Simulation summary

Sn3TeSeS2 [P-1] / PET-OMat-S (machine-learned potential) / G_Hill: 10.30 GPa / E_VRH: 26.62 GPa / ω_max(Γ) of the simulation cell: 223.0 cm⁻¹ / ΔH_mix relative to Sn3Te2S2 (C2/m) and Sn3Se2S2 (C2/m): 6.418 meV/atom / polycrystalline Poisson's ratio ν (Hill average): 0.292 / polycrystalline longitudinal sound velocity: 2.637 km s⁻¹
YIn2N3 [Immm] / r²SCAN / G_Hill: 100.4 GPa / E_VRH: 252.8 GPa / polycrystalline Poisson's ratio ν (Hill average): 0.260 / polycrystalline longitudinal sound velocity: 6.431 km s⁻¹ / transverse elastic wave velocity in the polycrystal: 3.665 km s⁻¹ / Θ_D (elastic): 511.1 K
InPO4 [I-4] / GGA-PBEsol / G_Hill: 8.71 GPa / E_VRH: 22.37 GPa / elastic constant C11: 34.92 GPa / elastic constant C12: 0.47 GPa / elastic constant C13: 15.20 GPa
YHfNi2Al4 [Amm2] / PET-OMat-S (machine-learned potential) / G_Hill: 62.18 GPa / E_VRH: 156.8 GPa / polycrystalline Poisson's ratio ν (Hill average): 0.260 / polycrystalline longitudinal sound velocity: 5.574 km s⁻¹ / transverse elastic wave velocity in the polycrystal: 3.172 km s⁻¹ / Θ_D (elastic): 411.9 K
CoNiCu2 [P-6m2] / MACE-MPA-0 (machine-learned potential) / G_Hill: 62.76 GPa / E_VRH: 166.0 GPa / elastic constant C11: 271.7 GPa / elastic constant C12: 149.0 GPa / elastic constant C13: 73.59 GPa / elastic constant C33: 277.8 GPa
K2Na2SeTe [P4mm] / PET-OMat-S (machine-learned potential) / G_Hill: 10.32 GPa / E_VRH: 25.97 GPa / elastic constant C11: 34.39 GPa / elastic constant C12: 5.16 GPa / elastic constant C13: 13.05 GPa / elastic constant C33: 30.00 GPa
Ti2VO6 [Pnnm] / CHGNet 0.3.0 (machine-learned potential) / G_Hill: 26.73 GPa / E_VRH: 73.96 GPa / polycrystalline Poisson's ratio ν (Hill average): 0.384 / polycrystalline longitudinal sound velocity: 5.975 km s⁻¹ / transverse elastic wave velocity in the polycrystal: 2.596 km s⁻¹ / Θ_D (elastic): 389.1 K
CsK2OCl [P4/mbm] / HSE / G_Hill: 11.08 GPa / E_VRH: 27.96 GPa / elastic constant C11: 35.05 GPa / elastic constant C12: 11.89 GPa / elastic constant C13: 9.94 GPa / elastic constant C33: 42.71 GPa
Rb2Na2Pb4Sb3As [Cm] / PET-MAD-S 1.6 (machine-learned potential) / G_Hill: 12.16 GPa / E_VRH: 30.69 GPa / ω_max(Γ) of the simulation cell: 159.9 cm⁻¹ / ΔH_mix relative to RbNaPb2As2 (P3m1) and RbNaPb2Sb2 (P3m1): 5.976 meV/atom / polycrystalline Poisson's ratio ν (Hill average): 0.262 / polycrystalline longitudinal sound velocity: 2.549 km s⁻¹
SrSc2In3 [P4/mmm] / MACE-MPA-0 (machine-learned potential) / G_Hill: 18.80 GPa / E_VRH: 49.89 GPa / elastic constant C11: 54.43 GPa / elastic constant C12: 46.96 GPa / elastic constant C13: 39.89 GPa / elastic constant C33: 71.97 GPa
Sc8Te5S3Se2 [P1] / MACE-MPA-0 (machine-learned potential) / G_Hill: 32.62 GPa / E_VRH: 79.99 GPa / ω_max(Γ) of the simulation cell: 263.4 cm⁻¹ / ΔH_mix relative to Sc4Te4Se (C2/m) and Sc4S4Se (C2/m): 41.18 meV/atom / polycrystalline Poisson's ratio ν (Hill average): 0.226 / polycrystalline longitudinal sound velocity: 4.398 km s⁻¹
Cd2STe [I-42d] / GGA-PBEsol / G_Hill: 15.55 GPa / E_VRH: 42.32 GPa / elastic constant C11: 62.60 GPa / elastic constant C12: 44.07 GPa / elastic constant C13: 44.65 GPa / elastic constant C33: 62.35 GPa
Mg2Sc2Pd [I4/mmm] / SevenNet-l3i5 (machine-learned potential) / G_Hill: 13.69 GPa / E_VRH: 37.59 GPa / elastic constant C11: 76.26 GPa / elastic constant C12: 36.06 GPa / elastic constant C13: 43.35 GPa / elastic constant C33: 52.96 GPa
ScHfIrPd [F-43m] / PET-OMat-S (machine-learned potential) / G_Hill: 40.19 GPa / E_VRH: 111.1 GPa / elastic constant C11: 184.6 GPa / elastic constant C12: 143.6 GPa / elastic constant C44: 62.92 GPa / polycrystalline Poisson's ratio ν (Hill average): 0.382
KAuCl2 [P6_3/mmc] / GGA-PBEsol / G_Hill: 1.70 GPa / E_VRH: 4.84 GPa / elastic constant C11: 12.05 GPa / elastic constant C12: 8.05 GPa / elastic constant C13: 11.17 GPa
In5P4As [R-3m] / GGA-PBEsol / G_Hill: 38.36 GPa / E_VRH: 99.51 GPa / elastic constant C11: 131.6 GPa / elastic constant C12: 51.91 GPa / elastic constant C13: 62.63 GPa / elastic constant C33: 118.1 GPa
PtPd4Ag4 [I4/mmm] / EAM (force field) / G_Hill: 42.37 GPa / E_VRH: 116.1 GPa / elastic constant C11: 207.3 GPa / elastic constant C12: 94.59 GPa / elastic constant C13: 136.8 GPa / elastic constant C33: 193.6 GPa
Hf3Ti2NbCoSb2 [Amm2] / MACE-MPA-0 (machine-learned potential) / G_Hill: 56.26 GPa / E_VRH: 149.1 GPa / ω_max(Γ) of the simulation cell: 199.2 cm⁻¹ / ΔH_mix relative to Hf3Ti3CoSb2 (P-62m) and Hf3Nb3CoSb2 (P-62m): -3.765 meV/atom / polycrystalline Poisson's ratio ν (Hill average): 0.325 / polycrystalline longitudinal sound velocity: 4.686 km s⁻¹
KCuH2 [I-42d] / HSE / G_Hill: 17.95 GPa / E_VRH: 45.80 GPa / elastic constant C11: 70.79 GPa / elastic constant C12: 9.22 GPa / elastic constant C13: 26.34 GPa / elastic constant C33: 43.11 GPa
In3NAsSb [Cm] / PET-OMat-S (machine-learned potential) / G_Hill: 22.34 GPa / E_VRH: 59.00 GPa / polycrystalline Poisson's ratio ν (Hill average): 0.321 / calculated Vickers hardness (empirical relation): 3.373 GPa / polycrystalline longitudinal sound velocity: 3.791 km s⁻¹ / transverse elastic wave velocity in the polycrystal: 1.948 km s⁻¹
PtPdV6Si3Ge [Pm] / PET-OMat-S (machine-learned potential) / G_Hill: 54.73 GPa / E_VRH: 148.5 GPa / ω_max(Γ) of the simulation cell: 418.0 cm⁻¹ / ΔH_mix relative to PtPdV6Si4 (Pm) and PtPdV6Ge4 (Pm): 4.751 meV/atom / polycrystalline Poisson's ratio ν (Hill average): 0.357 / polycrystalline longitudinal sound velocity: 5.667 km s⁻¹
Nb4VGe3 [I4/mcm] / PET-MAD-S 1.6 (machine-learned potential) / G_Hill: 95.32 GPa / E_VRH: 241.4 GPa / elastic constant C11: 320.4 GPa / elastic constant C12: 112.8 GPa / elastic constant C13: 94.52 GPa / elastic constant C33: 305.2 GPa
Al2Se2S3 [C2/m] / SevenNet-0+D3(BJ) (machine-learned potential) / G_Hill: 15.03 GPa / E_VRH: 37.97 GPa / ω_max(Γ) of the simulation cell: 440.2 cm⁻¹ / polycrystalline Poisson's ratio ν (Hill average): 0.263
BaIn2O4 [Fd-3m] / r²SCAN / G_Hill: 24.39 GPa / E_VRH: 68.60 GPa / elastic constant C11: 135.2 GPa / elastic constant C12: 115.0 GPa / elastic constant C44: 43.43 GPa / polycrystalline Poisson's ratio ν (Hill average): 0.406
Hg2MgCd5Te8 [Pm] / PET-OMat-S (machine-learned potential) / G_Hill: 12.79 GPa / E_VRH: 34.07 GPa / ω_max(Γ) of the simulation cell: 240.0 cm⁻¹ / ΔH_mix relative to HgCd3Te4 (R3m) and HgMg3Te4 (R3m): 0.128 meV/atom / polycrystalline Poisson's ratio ν (Hill average): 0.332 / polycrystalline longitudinal sound velocity: 2.972 km s⁻¹
LaRhGa4Ge2 [P4/mmm] / GGA-PBEsol / G_Hill: 30.30 GPa / E_VRH: 82.12 GPa / elastic constant C11: 131.8 GPa / elastic constant C12: 75.47 GPa / elastic constant C13: 74.89 GPa / elastic constant C33: 136.2 GPa
VRuNiGa [I-4m2] / MACE-MPA-0 (machine-learned potential) / G_Hill: 58.41 GPa / E_VRH: 159.0 GPa / elastic constant C11: 239.4 GPa / elastic constant C12: 137.7 GPa / elastic constant C13: 186.1 GPa / elastic constant C33: 241.2 GPa
Nb2Cr3C2 [C2/m] / PET-OMat-S (machine-learned potential) / G_Hill: 113.8 GPa / E_VRH: 299.4 GPa / ω_max(Γ) of the simulation cell: 538.9 cm⁻¹ / polycrystalline Poisson's ratio ν (Hill average): 0.316 / polycrystalline longitudinal sound velocity: 7.363 km s⁻¹ / transverse elastic wave velocity in the polycrystal: 3.821 km s⁻¹
Zr2WSi2 [P4/mbm] / PET-OMAD-S (machine-learned potential) / G_Hill: 94.68 GPa / E_VRH: 237.9 GPa / elastic constant C11: 286.9 GPa / elastic constant C12: 136.7 GPa / elastic constant C13: 106.4 GPa / elastic constant C33: 215.8 GPa
CdZn4S2Te3 [Cm] / PET-OMat-S (machine-learned potential) / G_Hill: 23.20 GPa / E_VRH: 59.86 GPa / polycrystalline Poisson's ratio ν (Hill average): 0.290 / polycrystalline longitudinal sound velocity: 3.920 km s⁻¹ / transverse elastic wave velocity in the polycrystal: 2.131 km s⁻¹ / Θ_D (elastic): 236.9 K
Rh14SiGe [Fmm2] / MACE-MPA-0 (machine-learned potential) / G_Hill: 82.40 GPa / E_VRH: 224.2 GPa / ω_max(Γ) of the simulation cell: 225.3 cm⁻¹ / ΔH_mix relative to Rh7Ge (Pmm2) and Rh7Si (Pmm2): -0.040 meV/atom / polycrystalline Poisson's ratio ν (Hill average): 0.360 / polycrystalline longitudinal sound velocity: 5.746 km s⁻¹
cubic CaGeO3 perovskite [Pm-3m] / r²SCAN / G_Hill: 136.1 GPa / E_VRH: 334.6 GPa / elastic constant C11: 362.1 GPa / elastic constant C12: 127.6 GPa / elastic constant C44: 150.4 GPa / polycrystalline Poisson's ratio ν (Hill average): 0.229 [measured: CaGeO3 (perovskite, Pnma): shear modulus 109 GPa (isotropic aggregate value)]